1. ScIn2N3 in Cmc21, +0.5% [001] uniaxial strain: DFT-PBEsol atomic volume 15.3 Å³/atom
2. Mg2Zn3O5 in Cm, +1.2% biaxial strain in the (001) plane: rigid-ion Morse (force field) energy relative to the unstrained structure 1.111 meV/atom, average in-plane normal stress (+ tensile, − compressive) 1.228 GPa
3. InAlNSb in P3m1, -2% [0001] uniaxial strain: DFT (LDA) (remark: without LO-TO splitting) highest-frequency Γ mode without LO–TO splitting 679 cm^-1
4. BePb4SSe4 in I4mm: DFT-PBE hole eff. mass (directional harmonic avg.) 0.464 m₀
5. cubic LiWO3 in Pm-3m: DFT-PBEsol (remark: doubtful) density of states within about 0.2 eV of the Fermi energy 0.193 states/eV per atom
6. K3BrI2 in P4/mmm: DFT (LDA) electron effective mass m* 0.29 m₀
7. CdFeTe2 in P-4m2, +3% biaxial strain in the (001) plane: DFT-PBEsol net magnetic moment μ 0.00 μB/atom
8. GaVCSn in P3m1, on the lattice of GaVCGe: DFT-PBE mean nearest-neighbor separation 2.031 angstrom, average Sn-site bond length (4 nearest neighbors) 2.732 angstrom